Simulation summary

With evGW0@r2SCAN, we obtain for orthorhombic PdCs<sub>2</sub>S<sub>2</sub> in Cmc2<sub>1</sub>, No. 36 (ε<sub>biax</sub> = -3.6% in the (100) plane) a calculated minimum direct band gap of 2.910 eV.
With DFT (PBEsol), we obtain for MnFe8Pt3 in Pmmm (remark: not the ground state) a net magnetization of 2.0 μB/atom.